O vacancy complexed with NH near the o-HfO₂(100)/a-SiO₂ heterointerface, d = 0.7 Å from interface 1, in the o-HfO₂ region; HISS (remark: one site in one model; the passivant doesn't stay bonded at the defect; includes a wider rearrangement of the stack; its depth differs with its charge; the same calculation in HSE06 missed its lab check); ε(+6/+4) above the valence band of orthorhombic-phase HfO₂: 2.21 eV
O-vacancy defect near the HfO₂(100) (orthorhombic)/Al₂O₃ (amorphous) interface, depth 2.8 Å in o-HfO₂ (from interface 2), 4-fold Hf-coordinated site; r2SCAN (remark: one site in one model; a metastable level in HSE06; a nearby site is lower; a lower state of another sort isn't counted; the same calculation in HSE06 missed its lab check); ε(+2/+1) above the valence band of orthorhombic-phase HfO₂: 2.99 eV